Zr5Ga3C (P6_3/mcm, hexagonal), (10-12)-oriented surface by r²SCAN -> surface energy 1.92 J/m²
scheelite-type PrAsO4, (0 0 1)-oriented surface by r²SCAN -> surface energy 0.87 J/m²
Pd2HfGa (P6_3/mmc, hexagonal), (21-30)-oriented surface by r²SCAN -> surface energy 1.81 J/m²
Ti4TaAl3 (I4/mcm, tetragonal), (1 1 1)-oriented surface by r²SCAN -> surface energy 2.04 J/m²